PBEsol run on La4CoNi3O10 in P-1 finished: energy of formation = -2.26 eV/atom
r²SCAN0 run on BaCuSbTe3 in P2_1/m finished: calculated band gap = 1.86 eV
r2SCAN run on LaBiS in P4/nmm, (001) in-plane biaxial strain of -0.8% finished: lattice constant a = 4.263 Å, lattice constant c = 9.175 Å, density = 7.567 g/cm³, mean distance to the nearest neighbour = 2.928 Å, shortest distance from Bi to its first shell of neighbours = 3.014 Å, longest distance from Bi to its first shell of neighbours = 3.014 Å
PBEsol run on Ru2NiRhAl2 in P4mm, at 5 GPa finished: volume = 12.5 Å³/atom
r2SCAN run on FeNi3 in I4/mmm (remark: not the ground state; doubtful) finished: net moment = 0.16 μB/atom; vs measured: FeNi3 (Cu3Au type, Pm-3m): saturation moment per atom 1.2 μB (0 K, ordered state)
HSE03 run on Ti5MnRh4 in P4/mmm finished: density of states within about 0.2 eV of the Fermi level = 0.431 states/eV per atom
rev-vdW-DF2 run on Te in P2_1 finished: shortest distance from Te to another atom = 2.868 Å
r²SCAN+rVV10 run on Cs2FeF5 in P4/mmm finished: net moment = 0.00 μB/atom
PBEsol run on AlB4N5 in I-4 finished: volume = 6.7 Å³/atom
PET-OMat-S (machine-learned potential) run on Sr2Mn4PbSi3 in Amm2 finished: bulk modulus = 45 GPa
r2SCAN run on BaPdO3 in P6_3mc finished: mean electron mass = 1.46 m_e
r²SCAN+rVV10 run on SrMnInP in P4/nmm finished: calculated band gap = 0.00 eV
MS1 run on Ru2Ir9Co in P4/mmm, (001) in-plane biaxial strain of +2.4% (remark: doubtful) finished: net moment = 0.14 μB/atom
TASK run on SbAlB2P4 in P3m1 finished: density of states within about 0.2 eV of the Fermi level = 0.205 states/eV per atom
r²SCAN+D3(BJ) run on C6H14AgN4O12 in P-1, (001) in-plane biaxial strain of -1% finished: volume = 9.0 Å³/atom
PBEsol run on Pd3Cd7 in Im-3m, constrained to the Pd3Ga7 lattice finished: calculated band gap = 0.00 eV
HSE06 run on K2MgCl2I2 in I4/mmm finished: volume = 32.6 Å³/atom
PET-OMat-S (machine-learned potential) run on ScZr4TiSn4 in P4/m finished: elastic constant C44 = 77.61 GPa, Poisson's ratio (Hill average) = 0.259, longitudinal speed of sound in a polycrystal = 5.051 km/s, transverse speed of sound in a polycrystal = 2.880 km/s, elastic Debye temperature = 336.9 K
r2SCAN run on CoPtMn2 in I-4m2 finished: volume = 14.1 Å³/atom
HSE06 run on W2TiMoS8 in P3m1 (remark: doubtful: so small a gap may close between the k-points) finished: calculated band gap = 0.08 eV
r2SCAN run on PbFe2Cl6 in P-31m finished: net moment = 0.89 μB/atom
r²SCAN+D3(BJ) run on TaWMo2S8 in Cm finished: density of states within about 0.4 eV of the Fermi level = 0.246 states/eV per atom
HSE06 run on CdHgS2 in R3m, -0.75% biaxial strain in the (10-10) plane finished: calculated band gap = 1.07 eV
HSE06 run on Cd8SeS3Te4 in Pm, at 3 gigapascals finished: calculated smallest direct gap = 0.924 eV
PBEsol run on Pd3Pt3NiSn in Amm2 finished: density of states within about 0.2 eV of the Fermi level = 1.231 states/eV per atom
r2SCAN run on NpP in Fm-3m finished: density of states within about 0.2 eV of the Fermi level = 1.122 states/eV per atom, mean Fermi velocity = 1.684 10⁵ m/s, spin polarisation near the Fermi level = 78.08 %, largest spin moment on one atom = 3.637 μB; vs measured: ordered moment 2.3 μB (NaCl type, for Np, larger of two moments in 3+3- structure)
r²SCANh run on Mg2SiO4 in P-3m1, (0001) in-plane biaxial strain of -0.8% finished: calculated smallest direct gap = 6.591 eV; vs measured: unstrained Mg2SiO4 (forsterite, Pnma): band gap 8.7 eV (300 K, normal-incidence specular reflectance)
HISS+SOC run on Ta4Mo2C3 in P3m1, on the lattice of Ta4Cr2C3 finished: calculated band gap = 0.00 eV
SCAN run on wolframite-type NiWO4, +4.5% strain applied along the [010] axis finished: net moment = 0.33 μB/atom
PET-OMat-S (machine-learned potential) run on Co5Pt2Ni in R3m finished: bulk modulus = 209 GPa
PBEsol run on TaW4Co4 in I4/mmm (remark: without LO-TO splitting) finished: top optical phonon = 220 cm-1
SevenNet-0 (machine-learned potential) run on V6AlGa in Amm2 finished: energy of formation = -0.12 eV/atom